First-principles data

crystal  space group  case  method  remark  ¹⁰⁷Ag isotropic hyperfine parameter A_iso [MHz]  b(¹⁰⁷Ag) (A∥ = a + 2b) [MHz]
wurtzite ZnO  P63mc  Ag on Zn's site next to N on O's site, charge +2, spin 1, about Cs symmetry, nucleus: Ag with 1 N at 2.13 Å and 2 O at 2.25 Å, part of the defect, 2.13 Å from the atom with the most spin  HSE06  transition-metal guests' couplings missed their lab check; the orbital term is left out, and may be large  -51.1  -6.00